First-principles data

monoclinic In1 Nb1 O6 Sr2 (space group P2₁/c, No. 14) / r²SCAN / mean Bader effective charge Q_B of Sr: 1.63 e / mean Bader effective charge Q_B of In: 1.98 e / mean Bader effective charge Q_B of Nb: 2.86 e / mean Bader effective charge Q_B of O: -1.35 e
hexagonal Ag1 La3 Se7 Sn1 (space group P6₃, No. 173) / r²SCAN + spin-orbit coupling / valence-band split-off energy: 0.34 eV / valence-band spin splitting: 12 meV / valence-band spin-splitting constant: 0.22 eV Å / energy separation of the spin-split conduction bands: 3 meV